* Ge2PbSi [Amm2]: HSE density of states within about 0.4 eV of the Fermi level 0.049 states/eV per atom